Calculated properties

* GaCrF6 (R-3): r2SCAN+U net magnetization 0.38 μB per atom
* YRh2B2C (I4/mmm): r2SCAN electrical resistivity along the a axis at 300 K 17 uOhm cm, electrical resistivity along the c axis at 300 K 21 uOhm cm
* Gd3Y13O24 (C2, No. 5): r2SCAN O a-axis RMS displacement at 298 K 0.075 Å, rms displacement of O along the b axis at 298 K 0.075 Å, rms displacement of O along c at 298 K 0.075 Å
* CuInTe2 (I-42d, No. 122), T/K = 300: r2SCAN+rVV10 50% thermal conductivity accumulation frequency 31 1/cm, 90% thermal conductivity accumulation frequency 68 1/cm
* AgHg2BSe4 (I-4), holes: HSE06 + spin-orbit coupling max. power factor/τ (Seebeck magnitude ≥ 100 μV/K, T = 300 K) 14 ×10¹⁰ W/(m K² s)
* Y2(CN2)3 (R-3c), holes: HSE06 + spin-orbit coupling (PF/τ)_max (300 K) 30 ×10¹⁰ W/(m K² s), (PF/τ)_max (600 K) 38 ×10¹⁰ W/(m K² s), (PF/τ)_max (900 K) 37 ×10¹⁰ W/(m K² s)
* Ba2Mn2Sb2O (P63/mmc): r2SCAN+rVV10 constant-volume specific heat capacity at 298 K 0.255 kJ/(kg K)
* Sn2Sb2Te5 (P-3m1, No. 164): r2SCAN + spin-orbit coupling (remark: The undoped crystal's own electrons and holes change the coefficient by 10 μV/K or more up to 10¹⁸ per cm³ at 300 K, up to 10¹⁹ at 600 K and up to 10²⁰ at 900 K, and the second set's often at heavier doping and lower temperature too. Those values hang on the gap, and on giving electrons and holes the same relaxation time. r2SCAN usually makes a gap too narrow. HSE06 gives these bands a gap of 0.15 eV) undoped electrical conductivity over relaxation time along the a axis at 300 K 0.30 ×10¹⁸ per Ω m s, undoped electrical conductivity over relaxation time along the a axis at 600 K 2.3 ×10¹⁸ per Ω m s, undoped electrical conductivity over relaxation time along the a axis at 900 K 6.0 ×10¹⁸ per Ω m s, σcc/τ at zero doping and T = 300 K 0.070 ×10¹⁸ per Ω m s, σcc/τ at zero doping and T = 600 K 0.94 ×10¹⁸ per Ω m s, σcc/τ at zero doping and T = 900 K 2.9 ×10¹⁸ per Ω m s
* Ca2Pt3Zn (R-3m): r2SCAN ħΩ_p 4.0 eV, Fermi velocity vF (rms) 0.61 ×10⁶ m/s, logarithmic average phonon frequency ω_log 12 meV, Allen–Dynes root-mean-square phonon frequency ω2 14 meV, λ⟨ω²⟩ 41 meV², phonon energy at which the cumulative electron-phonon coupling λ(ω) reaches half its total 12 meV
* KNdW2O8 (C2/m): r2SCAN electron Fröhlich coupling constant 4.19, polaron binding energy E_pol (electron) 261 meV, polaron mass for electrons 6.1 m_e, hole polaron coupling constant (Froehlich alpha) 5.88, average LO phonon energy 59 meV
* ZrCuSi (Pnma, No. 62): r2SCAN phonon contribution to the Helmholtz free energy (T = 50 K) 40 meV per atom, phonon contribution to the Helmholtz free energy (T = 100 K) 38 meV per atom, phonon contribution to the Helmholtz free energy (T = 200 K) 24 meV per atom, phonon contribution to the Helmholtz free energy (T = 298 K) 1 meV per atom, phonon contribution to the Helmholtz free energy (T = 600 K) -113 meV per atom, phonon contribution to the Helmholtz free energy (T = 1000 K) -322 meV per atom
* SrGa4O7 (C2/c, No. 15), Ga 2p core level, reference: gallium, in space group 64: r2SCAN binding energy with respect to the top of the valence band 1115.50 eV, BE shift -0.90 eV, initial-state shift -3.27 eV, core-level shift due to final-state effects 2.37 eV
* bridgmanite (MgSiO3): r2SCAN electron Fröhlich coupling constant 2.01, polaron binding energy E_pol (electron) 205 meV, polaron mass for electrons 0.66 m_e, average LO phonon energy 99 meV
* CsLiN2H4S2O6 (P-1): r2SCAN static dielectric constant κ 5.0
* IrSbTe (P2_13, No. 198): r2SCAN Frohlich mass (hole) 0.31 m_e, electron Fröhlich mass 1.0 m_e
* LaY7O12 (C2/c, No. 15), T/K = 600: r2SCAN κ_lat 4.1 W/(m K), lattice contribution to thermal conductivity in the isotopically pure limit 4.1 W/(m K), lattice contribution to the thermal conductivity with 100 nm grains 2.9 W/(m K), phonon thermal diffusivity Dph 1.6 mm²/s, isochoric heat capacity per unit volume 2.56 MJ/(m³ K), heat-capacity-weighted anharmonic linewidth (% of frequency) 3.4
* BeSnSb2 (I-42d): r2SCAN+rVV10 constant-volume specific heat capacity at 298 K 0.240 kJ/(kg K)
* Cu4CrSe4 (I-42m, No. 121), T/K = 300: r2SCAN phonon frequency below which 50% of the heat is carried for a grain size of 100 nm 37 1/cm, phonon frequency below which 90% of the heat is carried for a grain size of 100 nm 76 1/cm
* Ti2V4O9 (P-3c1), at 300 K: r2SCAN+U phononic part of the thermal conductivity for heat flow along the crystallographic a axis 16 W/(m K), phonon thermal conductivity along b 16 W/(m K), κL along c 14 W/(m K)
* InMo3Se3 (P6_3/m, No. 176): HSE06 + spin-orbit coupling 300 K thermoelectric power (TEP) without doping 8 uV/K, 600 K thermoelectric power (TEP) without doping 2 uV/K, 900 K thermoelectric power (TEP) without doping -1 uV/K
* SrTb2S4 (Pnma), at 300 K: r2SCAN phonon frequency below which 50% of the heat is carried for a grain size of 100 nm 52 1/cm, phonon frequency below which 90% of the heat is carried for a grain size of 100 nm 119 1/cm
* SrSnSi3O9 (P-6c2, No. 188): r2SCAN static dielectric constant κ 7.3
* NH4BePO4 (Pna21), holes: r2SCAN + spin-orbit coupling thermoelectric power (TEP) at 300 K with doping of 1e+18 per cubic centimetre 686 uV/K, thermoelectric power (TEP) at 300 K with doping of 1e+19 per cubic centimetre 488 uV/K, thermoelectric power (TEP) at 300 K with doping of 1e+20 per cubic centimetre 293 uV/K, thermoelectric power (TEP) at 300 K with doping of 1e+21 per cubic centimetre 121 uV/K
* SrMg2WN4 (Pmn2_1, No. 31), mobile electrons: HSE06 + spin-orbit coupling thermoelectric power (TEP) at 300 K with doping of 1e+18 per cubic centimetre -483 uV/K, thermoelectric power (TEP) at 300 K with doping of 1e+19 per cubic centimetre -287 uV/K, thermoelectric power (TEP) at 300 K with doping of 1e+20 per cubic centimetre -113 uV/K, thermoelectric power (TEP) at 300 K with doping of 1e+21 per cubic centimetre -22 uV/K